First-principles data

HSE06-D3(BJ) on r²SCAN+rVV10 geometries gives 4L GaSe (AbbA/CaaC/AbbA/BccB) (stacking listed bottom to top, anions in uppercase) (remark: not checked against measurements) a change in electrostatic potential from the bottom vacuum to the top vacuum of -15.4 mV and a vertical electric polarisation P_2D (upwards taken as positive) of -0.136 pC/m.
rev-vdW-DF2 predicts that a bilayer of GaSe-type In2SeTe (Se-In-In-Te from the bottom) in AbbA AccA stacking (stacking listed bottom to top, anions in uppercase) (remark: not checked against measurements) has a change in electrostatic potential from the bottom vacuum to the top vacuum of 600.4 mV.
optB86b-vdW predicts that HfSSe stacked AbC CaB on a HfS2 layer, its Se side down and S side up (Se-Hf-S) (stacking listed bottom to top, anions in uppercase, layers strained to a common in-plane lattice constant) (remark: not checked against measurements) has a change in electrostatic potential from the bottom vacuum to the top vacuum of 25.8 mV.
optB86b-vdW predicts that a bilayer of GaSe-type Ga2SSe (S-Ga-Ga-Se from the bottom) on PtSe2 midway between AbC AccA and AbC BaaB stacking (stacking listed bottom to top, anions in uppercase, layers strained to a common in-plane lattice constant) (remark: not checked against measurements) has a change in electrostatic potential from the bottom vacuum to the top vacuum of 356.0 mV.
HSE06-D3(BJ) on r²SCAN+rVV10 geometries gives a bilayer of GaSe-type GaInS2 (S-Ga-In-S from the bottom) on ZrS2 in AbC BccB stacking (stacking listed bottom to top, anions in uppercase, layers strained to a common in-plane lattice constant) (remark: not checked against measurements) a change in electrostatic potential from the bottom vacuum to the top vacuum of -443.1 mV.
rev-vdW-DF2 gives a bilayer of H-WSeTe (Se-W-Te from the bottom) in AbA CaC stacking (stacking listed bottom to top, anions in uppercase) (remark: not checked against measurements) a change in electrostatic potential from the bottom vacuum to the top vacuum of 1307.4 mV, a wavenumber of the rigid-layer shear mode of 13.2 cm⁻¹ and an out-of-plane rigid-layer mode frequency of 23.7 cm⁻¹.
optB86b-vdW predicts that ZrSSe stacked AbC CaB on a SnSe2 layer, its Se side down and S side up (Se-Zr-S) (stacking listed bottom to top, anions in uppercase, layers strained to a common in-plane lattice constant) (remark: not checked against measurements) has a change in electrostatic potential from the bottom vacuum to the top vacuum of -67.9 mV.
rev-vdW-DF2 predicts that a bilayer of GaSe-type Ga2SSe (Se-Ga-Ga-S from the bottom) on SnS2 in AbC AbbA stacking (sites lettered from the bottom, anions in capitals, strained to a common lattice) (remark: not checked against measurements) has a change in electrostatic potential from the bottom vacuum to the top vacuum of -136.2 mV, a wavenumber of the rigid-layer shear mode of 17.6 cm⁻¹ and an out-of-plane rigid-layer mode frequency of 29.0 cm⁻¹.
HSE06-D3(BJ) on r²SCAN+rVV10 geometries predicts that a bilayer of PtSSe (S-Pt-Se from the bottom) on SnS2 in AbC AcB stacking (sites lettered from the bottom, anions in capitals, strained to a common lattice) (remark: not checked against measurements) has a change in electrostatic potential from the bottom vacuum to the top vacuum of 743.2 mV.